- In2ZrTiF10 in Cm: DFT (PBEsol) energy relative to the composition-weighted average of InTiF5 and InZrF5 in their Imm2 forms -1.153 meV per atom